amorphous InGaZnO4 with a low mass density of 5.24 g cm⁻³, Zn atom (bonded to 4 O; 3.73 Å from the defect) at an O vacancy (charge 0; the missing O was bonded to 1 In, 1 Ga and 2 Zn; nearest metals Ga at 1.5 Å, In at 1.9 Å, Zn at 2.4 Å, Zn at 2.5 Å and Zn at 3.6 Å) by r2SCAN meta-GGA (remark: not checked against measurements; a learned potential made the glass; with the core hole its sign may differ) -> Zn 1s BE shift (initial state only) vs. mean Zn BE of the defect-free film 0.24 eV, initial-state Zn 1s core-level binding energy shift relative to the same atom in the defect-free structure -0.05 eV